Computed values

| formula | symmetry | system | functional | remark | result |
|---|---|---|---|---|---|
| AlGa₂In₃P₆ | P3m1 | lead at the gallium position (site 1 of 2), 1 out of 6 | r²SCAN+D3(BJ) | doubtful | total spin moment ms of the cell 0.250 Bohr magnetons; highest spin moment of any atom 0.025 Bohr magnetons |
| CuAu-ordered In₀.₅Ga₀.₅Sb | P4̄m2 | neutral gallium vacancy, simulation box of 32 atoms | DFT-PBE | doubtful | total spin moment ms of the cell 0.494 Bohr magnetons; highest spin moment of any atom 0.024 Bohr magnetons |
| yttrium tantalate (YTaO₄) | I4̄m2 | neutral oxygen vacancy (next to 1 Ta and 2 Y), simulation box of 30 atoms | optB88-vdW | doubtful | total spin moment ms of the cell 0.222 Bohr magnetons; highest spin moment of any atom 0.060 Bohr magnetons |
| Zn₂CdS₃ | R3 | neutral cadmium vacancy (site 2 of 2), simulation box of 24 atoms | DFT (LDA) | doubtful: the moment doesn't fit the electron count, so bands are partly filled on this k-mesh | total spin moment ms of the cell 1.413 Bohr magnetons; highest spin moment of any atom 0.150 Bohr magnetons |
| TiMg₇ | P6̄m2 | silver at the magnesium position (site 1 of 3), 1 out of 21 | DFT-PBE | doubtful | total spin moment ms of the cell 4.941 Bohr magnetons |
| Al₆PAs₃Sb₂ | Pmm2 | neutral antimony vacancy (site 1 of 2), simulation box of 24 atoms | WC | doubtful: the moment doesn't fit the electron count, so bands are partly filled on this k-mesh | total spin moment ms of the cell 0.852 Bohr magnetons; highest spin moment of any atom 0.054 Bohr magnetons |
| ordered MoS₀.₂₅Se₁.₇₅ | P3m1 | neutral molybdenum vacancy (site 4 of 4), simulation box of 36 atoms | DFT (LDA) | doubtful: the moment doesn't fit the electron count, so bands are partly filled on this k-mesh | total spin moment ms of the cell 0.655 Bohr magnetons; highest spin moment of any atom 0.106 Bohr magnetons |
| ordered GaTe₀.₂₅Se₀.₇₅ | P3m1 | antimony at the selenium position (site 6 of 6), 1 out of 18 | PBE+D3(BJ) | doubtful | total spin moment ms of the cell 0.121 Bohr magnetons; highest spin moment of any atom 0.022 Bohr magnetons |
| ordered ZnS₀.₈₇₅Se₀.₁₂₅ | P3m1 | chlorine at the sulfur position (site 2 of 7), dopant: Cl, 14.3% | DFT-PBEsol | doubtful | total spin moment ms of the cell 0.225 Bohr magnetons; highest spin moment of any atom 0.066 Bohr magnetons |
| Zn3SSeTe | P3m1 | neutral Zn vacancy (next to 1 S and 3 Se), 36-atom cell | DFT-PBEsol | doubtful: the moment doesn't fit the electron count, so bands are partly filled on this k-mesh | total spin moment ms of the cell 0.735 Bohr magnetons; highest spin moment of any atom 0.064 Bohr magnetons |
| Ga2Al2P3As | R3m | neutral Al vacancy (next to 3 As and 1 P), 32-atom cell | DFT (r2SCAN) | doubtful: the moment doesn't fit the electron count, so bands are partly filled on this k-mesh | total spin moment ms of the cell 1.141 Bohr magnetons; highest spin moment of any atom 0.226 Bohr magnetons |
| chromium nitride (CrN) | I4/mmm | oxygen at the nitrogen position, 1 out of 16 | DFT-PBEsol | - | total spin moment ms of the cell 0.421 Bohr magnetons; highest spin moment of any atom 2.237 Bohr magnetons |
| barium iodide (BaI₂) | P31m | neutral barium vacancy (site 1 of 2), simulation box of 27 atoms | DFT-PBE | - | total spin moment ms of the cell 1.999 Bohr magnetons; highest spin moment of any atom 0.269 Bohr magnetons |
| ordered Ga₀.₅Al₁.₅O₃ | Cm | neutral aluminum vacancy (site 2 of 3), simulation box of 30 atoms | DFT (LDA) | - | total spin moment ms of the cell 3 Bohr magnetons; highest spin moment of any atom 0.502 Bohr magnetons |
| Ru₂Ba₃KO₉ | P6₃/mmc | neutral ruthenium vacancy, simulation box of 30 atoms | DFT-PBE | doubtful | total spin moment ms of the cell 7.997 Bohr magnetons |
| CuAu-ordered copper indium sulfide | P4̄m2 | nickel at the copper position, 1 out of 8 | DFT-PBEsol | - | total spin moment ms of the cell 1.048 Bohr magnetons; highest spin moment of any atom 0.604 Bohr magnetons |
| ordered Mg₀.₅Zn₀.₅O | Cmmm | neutral magnesium vacancy, simulation box of 32 atoms | DFT (r2SCAN) | - | total spin moment ms of the cell 2 Bohr magnetons; highest spin moment of any atom 0.370 Bohr magnetons |
| 6H-SiC | P63mc | N substituting for C (site 3 of 3), 1 in 24 | PW91 | doubtful | total spin moment ms of the cell 0.217 Bohr magnetons; highest spin moment of any atom 0.012 Bohr magnetons |
| SnPS3 | Pc | Al substituting for Sn (9-fold site), 25% Al | r²SCAN+rVV10 | - | total spin moment ms of the cell 1 Bohr magnetons; highest spin moment of any atom 0.256 Bohr magnetons |
| cubic barium zirconate | Pm3̄m | vanadium at the zirconium position, 1 out of 8 | DFT-PBEsol | - | total spin moment ms of the cell 0.999 Bohr magnetons |
| calcium chloride (CaCl₂) | Fm3̄m | neutral calcium vacancy, simulation box of 24 atoms | DFT-PBEsol | - | total spin moment ms of the cell 0.086 Bohr magnetons; highest spin moment of any atom 0.006 Bohr magnetons |
| Al₂Ga₄N₃P₃ | P3m1 | cadmium at the gallium position (site 1 of 4), 1 out of 12 | DFT (r2SCAN) | doubtful | total spin moment ms of the cell 0.036 Bohr magnetons; highest spin moment of any atom 0.006 Bohr magnetons |
| Sn₂GeS₂Se₄ | - | arsenic at the selenium position (site 1 of 4) in a sheet, dopant: As, 12.5% | DFT-PBE | doubtful | total spin moment ms of the cell 0.006 Bohr magnetons; highest spin moment of any atom 0.001 Bohr magnetons |
| ordered Hf₀.₇₅Zr₀.₂₅O₂ | P2/m | neutral hafnium vacancy (site 2 of 2), simulation box of 24 atoms | RPBE | - | total spin moment ms of the cell 3.983 Bohr magnetons; highest spin moment of any atom 0.584 Bohr magnetons |